{"formula": "Th5SbTe4", "sg": "I4/m", "case": "compare: mixture", "xc": "PBEsol against the same mixture", "energy in PBEsol above the mixture of its competing phases [meV per atom]": 85}
{"formula": "AlGeO4B", "sg": "Pnma", "case": "compare: mixture", "xc": "PBEsol against the same mixture", "energy in PBEsol above the mixture of its competing phases [meV per atom]": 10}